DFT results

(110) face-centered cubic Pt surface, 12.5 Å thick layer | RPBE+SOC (remark: doubtful: it includes the strain energy of another functional's geometry) | surface energy γ 1.6 J/m^2; vs experiment: Pt (Fm-3m): mean surface energy = 2.28 J/m² (polycrystal)
(11-20) MnTiSb2 surface (P-3m1, #164), 8.0 Å thick layer | LDA (remark: doubtful: it includes the strain energy of another functional's geometry) | surface energy γ 1.3 J/m^2
layered hexagonal AlN (P63/mmc), (11-20) surface, 16.5 Å film | revPBE (remark: doubtful: it includes the strain energy of another functional's geometry) | surface energy γ 1.8 J/m^2
(010) Ta2O5 surface (Cmmm, #65), 6.5 Å thick layer | r2SCAN | surface energy γ 0.8 J/m^2
(001) rock-salt HfN surface, 11.3 Å thick layer | r2SCAN | surface energy γ 1.7 J/m^2
CuPt-ordered InAlP2 (R3m), (11-20) surface, 8.1 Å film | PET-MAD-S 1.6+D3(BJ) (machine-learned potential) | surface energy γ 0.9 J/m^2
(110) CoNi2Cu surface (Pmm2, #25), 6.0 Å thick layer | EAM (force field) | surface energy γ 1.7 J/m^2
CuPt-ordered InGaAs2 (R3m), (11-20) surface, 6.3 Å film | PBE | surface energy γ 0.5 J/m^2
(100) Pb2SnSe2Te surface (Imm2, #44), 8.7 Å thick layer | PBE (remark: doubtful: it includes the strain energy of another functional's geometry) | surface energy γ 0.2 J/m^2
(100) TiNbO4 surface (Cmmm, #65), 6.6 Å thick layer | PET-OMat-S (machine-learned potential) | surface energy γ 0.5 J/m^2
(11-20) ordered Ta0.5Nb0.5P surface (P-6m2, #187), 8.3 Å thick layer | MACE-MPA-0 (machine-learned potential) | surface energy γ 2.0 J/m^2
(100) FeCoSi2 surface (P21, #4), 4.4 Å thick layer | PET-OMat-S (machine-learned potential) | surface energy γ 2.1 J/m^2
Ga3P2As (Cm), (010) surface, 17.5 Å film | PET-OMat-S (machine-learned potential) | surface energy γ 0.6 J/m^2
SbVTe4 (Pmn21), (100) surface, 5.4 Å film | PBE (remark: doubtful: it includes the strain energy of another functional's geometry) | surface energy γ 0.1 J/m^2
(100) FeSbAs surface (Pmn21, #31), 4.6 Å thick layer | PBEsol+U (remark: doubtful: it includes the strain energy of another functional's geometry) | surface energy γ 1.3 J/m^2
(11-20) layered alpha-LiAlO2 surface, 14.0 Å thick layer | PBE+D3(BJ) (remark: doubtful: it includes the strain energy of another functional's geometry) | surface energy γ 2.8 J/m^2
(100) CuIn2PS2 surface (I-4m2, #119), 6.0 Å thick layer | PBE (remark: doubtful: it includes the strain energy of another functional's geometry) | surface energy γ 0.5 J/m^2
(11-20) TaGe2Sb surface (R3m, #160), 7.3 Å thick layer | PBEsol | surface energy γ 0.8 J/m^2
Co3Cu (Pm-3m), (111) surface, 6.1 Å film | PBE | surface energy γ 1.8 J/m^2
(001) rock-salt GaN surface, 8.4 Å thick layer | PBEsol | surface energy γ 1.1 J/m^2
Si2CGe (Pmn21), (100) surface, 6.7 Å film | PBE (remark: doubtful: it includes the strain energy of another functional's geometry) | surface energy γ 1.1 J/m^2
AuCuSn2 (P-3m1), (10-10) surface, 14.7 Å film | PET-OMat-S (machine-learned potential) | surface energy γ 0.6 J/m^2
In2GaPAs2 (P3m1), (11-20) surface, 6.3 Å film | PBEsol (remark: doubtful: it includes the strain energy of another functional's geometry) | surface energy γ 0.6 J/m^2
(001) rutile HfO2 surface, 4.8 Å thick layer | PBEsol | surface energy γ 2.4 J/m^2
(100) GeZrO4 surface (Cmmm, #65), 6.6 Å thick layer | PBEsol (remark: doubtful: it includes the strain energy of another functional's geometry) | surface energy γ 0.7 J/m^2
(100) WPt3 surface (I4/mmm, #139), 7.8 Å thick layer | PBE | surface energy γ 2.2 J/m^2
(001) CaWO4 surface (I41/a, #88), 11.5 Å thick layer | PBE | surface energy γ 0.4 J/m^2
(100) C54-TiSi2 surface, 5.9 Å thick layer | PET-MAD-S 1.6 (machine-learned potential) | surface energy γ 2.2 J/m^2
(010) In5GaAs6 surface (Cm, #8), 13.0 Å thick layer | r2SCAN (remark: doubtful: it includes the strain energy of another functional's geometry) | surface energy γ 0.6 J/m^2
(110) fluorite-type Al2Cu surface, 8.1 Å thick layer | LDA (remark: doubtful: it includes the strain energy of another functional's geometry) | surface energy γ 1.5 J/m^2
(11-20) MgS2 surface (R-3m, #166), 9.8 Å thick layer | r2SCAN (remark: doubtful: it includes the strain energy of another functional's geometry) | surface energy γ 0.7 J/m^2
(10-10) cinnabar HgTe surface, 11.0 Å thick layer | PBE | surface energy γ 0.1 J/m^2